MgCu2-type Pt2Y, compare: structure
functional: LDA against the same structure
LDA energy relative to the lower-energy structure reported for its trial: 3 meV/atom

BaSi2 (space group P6/mmm), compare: structure
functional: LDA against the same structure
LDA energy relative to the lower-energy structure reported for its trial: -28 meV/atom

Fe2P-type Pt2Ge, compare: structure
functional: LDA against the same structure
LDA energy relative to the lower-energy structure reported for its trial: 34 meV/atom

CaB2O4 (space group Pbcn), compare: structure
functional: LDA against the same structure
LDA energy relative to the lower-energy structure reported for its trial: 59 meV/atom

MgP2O6 (space group C2), compare: structure
functional: LDA against the same structure
LDA energy relative to the lower-energy structure reported for its trial: 68 meV/atom

AlAsO4 (space group Cmmm), compare: structure
functional: LDA against the same structure
LDA energy relative to the lower-energy structure reported for its trial: -101 meV/atom

ZnPtSi (space group F-43m), compare: structure
functional: LDA against the same structure
LDA energy relative to the lower-energy structure reported for its trial: 64 meV/atom

anti-CdI2-type Ti2O (space group P-3m1), compare: structure
functional: LDA against the same structure
LDA energy relative to the lower-energy structure reported for its trial: 35 meV/atom

CaNiN (space group P4/mmm), compare: structure
functional: LDA against the same structure
LDA energy relative to the lower-energy structure reported for its trial: 38 meV/atom